non-crystalline In–Ga–Zn oxide with [In]:[Ga]:[Zn] = 1:2:1, Zn atom (neighbours O at 2.06, 2.10, 2.12 and 2.41 Å; H at 1.55 Å; nearest metal In at 2.88 Å; 1.55 Å from the defect) at interstitial H (charge -1; as H on metal; nearest metals Zn at 1.5 Å, Ga at 2.1 Å, In at 3.3 Å, Zn at 3.4 Å and Ga at 3.5 Å); HSE06 ΔSCF on r2SCAN geometries (remark: not checked against measurements; a learned potential made the glass; usually not the lowest form at this charge; includes a lasting rearrangement of the glass; without the cell's charged background, about 0.2 eV higher per unit of positive charge); core-level Zn 2p binding-energy shift (relative to its element's mean in the defect-free film) 0.14 eV
product complex in the IrF5 + SiCl3F abstraction channel of the gas-phase IrF6 + SiCl3 reaction, triplet multiplicity; ωB97X-D3(BJ); Ir-F distance (bond that the reaction breaks) 3.87 Å; Ir-F Mayer bond order (bond that the reaction breaks) 0.00; Si-F distance (bond that the reaction forms) 1.56 Å; Si-F Mayer bond order (bond that the reaction forms) 1.25